{"formula": "tetragonal Ti2Sr2BaO7", "sg": "I4/mmm, #139", "xc": "r2SCAN meta-GGA", "remark": "without LO-TO splitting", "top zone-centre optical mode [cm^-1]": 639}
{"formula": "monoclinic AgYS2", "sg": "P21/c, #14", "xc": "r2SCAN meta-GGA", "remark": "without LO-TO splitting", "top zone-centre optical mode [cm^-1]": 329}